Calculated properties

compound, symmetry, case, functional, result, expt.
orthorhombic carborundum, Pnnm, neutral point defect V_Si, r²SCAN, change of the net moment by a vacancy 0.00 μB, -
tetragonal LiMgOF, P4/mmm, (110) slab, r²SCAN, surface energy 0.26 J/m², -
orthorhombic CuVO3, Pnma, -, r²SCAN, bulk modulus 53 GPa, -
triclinic PdV2F12, P-1, -, r2SCAN+U+rVV10, bulk modulus 25 GPa, -
cubic SrZn3Ti4O12, Im-3, -, r²SCAN, density 5.32 g/cm³; energy above competing phases 50 meV/atom; cohesive energy 5.76 eV/atom, -
triclinic Ag10Si4O13, P-1, (001) slab, r²SCAN, ionization potential 5.57 eV, -
hexagonal Al12O17, P6_3/mmc, -, HSE, theoretical band gap 4.48 eV, -
tetragonal Cs4MgAl3Si4, P-42m, -, r²SCAN, volume 30.0 Å³ per atom, -
rhombohedral Mg6V2O9, R-3, -, r²SCAN, volume 9.7 Å³ per atom, -
CaSc2Zr10C8O8, R-3m, -, r²SCAN, net moment 0.00 μB per atom, -
cubic La3CBi, Pm-3m, (210) slab, r2SCAN+rVV10, surface energy 0.96 J/m², -
orthorhombic CaV3Sb4, Fmmm, -, "r2SCAN, with faces that a learned potential relaxed and DFT didn't", "formation energy of a 5 nm particle, from slabs that a learned potential relaxed and DFT didn't -0.273 eV per atom", -
HfVO5, P2/c, "(011) surface, on: anion", r2SCAN+U, adsorption energy of H on an anion -2.80 eV, -
trigonal indium antimony telluride, P3m1, -, r2SCAN+rVV10, density 5.62 g/cm³; cohesive energy 2.95 eV/atom, -
monoclinic Cu5S3, C2/m, spin-restricted, r²SCAN, density 5.38 g/cm³; cohesive energy 3.76 eV/atom; states at Fermi level 0.367 per eV per atom, -
BaCu, P63/mmc, -, GGA-PBEsol, shear modulus 9 GPa; Young's modulus 23 GPa, -
tetragonal NaRhBi, I4/mmm, -, r2SCAN+rVV10, theoretical band gap 0.00 eV, -
Cs2O, Pnma, -, HSE, theoretical band gap 1.97 eV, Cs2O (R-3m): band gap 2.0 eV (n-type)
monoclinic Ga9Ge2BiAs6, C2, -, r²SCAN, energy of formation -0.24 eV per atom, -
orthorhombic Cs3Na2SnP3, Cmce, -, r2SCAN+rVV10, volume 31.0 Å³ per atom, -
BaO2, Pa-3, -, r2SCAN+rVV10, density 5.00 g/cm³; cohesive energy 4.60 eV/atom, "BaO2 (tetragonal, I4/mmm): density 5.43 g/cm³"
Rb2MgZn2Si2H10, P-1, (10-1) surface, r²SCAN, ionization potential 4.16 eV, -
SO2, Aea2, (100) surface, r²SCAN, ionization potential 8.06 eV, -
orthorhombic Li2Pt3Cu2, Ibam, (110) slab, r²SCAN, surface energy 1.12 J/m², -